{"formula": "reaction Al(EtCp)Cl2* → Al(EtCp)Cl* + Cl* on Al-terminated Ni2Al3(10-11)", "xc": "rev-vdW-DF2", "d(Al–Cl) at the transition state for the bond being cleaved [angstrom]": 3.11, "transition-state imaginary-mode wavenumber with immobile slab atoms, sign dropped [1/cm]": 62, "net atomic Bader charges summed over the adsorbate in the transition state [e]": -2.69, "ΔE_ZPE‡ for the forward reaction [eV]": -0.04}
{"formula": "decomposition of chemisorbed or physisorbed AlH₃Cl to surface-bound AlH₃ and Cl on Al/Ru-terminated RuAl(110)", "xc": "rev-vdW-DF2", "remark": "the saddle is mainly another motion than the bond's breaking", "d(Al–Cl) at the transition state for the bond being cleaved [angstrom]": 2.15, "transition-state imaginary-mode wavenumber with immobile slab atoms, sign dropped [1/cm]": 62, "net atomic Bader charges summed over the adsorbate in the transition state [e]": -0.04, "ΔE_ZPE‡ for the forward reaction [eV]": -0.02}